HgO (P3221), +1.5% biaxial strain in the (10-10) plane, other dimensions held by vdW-DF-C09 → CBM effective mass 1.75 m₀
monoclinic YInN2 (C2/m) by DFT-PBEsol → CBM effective mass 0.17 m₀
R-Nb2O5, +2.4% strain applied along the [001] axis by hybrid DFT (HSE06) → CBM effective mass 0.74 m₀; vs lab value: unstrained Nb2O5 (phase not stated): electron mass 3 m_e (density-of-states)
He (Im-3m), at 2 GPa by LDA+SOC → CBM effective mass 0.98 m₀